DFT results

crystal & symmetry & theory & remark & orientationally averaged effective hole mass (harmonic average) [m₀] \\
\hline
hafnium germanate & Pc & mBJ & doubtful & 4.000 \\